1. (101) surface of α-cristobalite SiO2 bearing 4.9 single silanols per nm², with 4.9 HCl per nm² added, recoil ejection of HCl from the surface, kick along the outward normal to the group HCl as a whole, which has no covalent bonds to the surface and whose H lies 0.34 Å below the highest atom, 1.63 nm² cell at 0 K: DFT (r2SCAN) H-Cl bond length within the group before the kick 1.34 Å, H-Cl distance at its nearest contact with the surface (before the kick) 1.98 Å, net Bader charge on the group before the kick -0.05 e, q_Bader of the kicked H (before the kick) 0.41 e